vanadium zinc carbide V2Zn2C in R-3m by DFT (r2SCAN) => formation energy -0.31 eV/atom
Cd4SSe3 in Pmn21 by DFT (PBEsol) => formation energy -0.59 eV/atom
rubidium lithium antimonide RbLi2Sb in R3m by WC => formation energy -0.58 eV/atom
Zn7Se2S4Te in Cm by DFT (r2SCAN) => formation energy -0.86 eV/atom
Mo-Cr compound Mo3Cr5 in P4/mmm by mBEEF => formation energy 0.24 eV/atom
Zn3InAl in P63mc by hybrid DFT (HSE06) (remark: doubtful: it includes the strain energy of another functional's geometry) => formation energy 0.11 eV/atom
Sr-Au-Al-Sn compound SrAu2AlSn in Imm2 by r2SCAN+rVV10 => formation energy -0.58 eV/atom
ordered YNaSTe0.5Se0.5 in Amm2 by DFT (PBEsol) => formation energy -1.61 eV/atom
ZnCN2 (zinc cyanamide) in R-3m by PET-MAD-S 1.6 (machine-learned potential) => formation energy -0.17 eV/atom
titanium indium nitride Ti7InN2 in Fm-3m by DFT (PBEsol) => formation energy -0.91 eV/atom
cubic perovskite yttrium orthoaluminate in Pm-3m by RPA@r2SCAN => formation energy -3.58 eV/atom; vs measured: YAlO3 (perovskite, Pnma): formation enthalpy -1813.4 kJ/mol (298 K)
IrCu2Al4 in Cmmm by DFT (PBEsol) => formation energy -0.48 eV/atom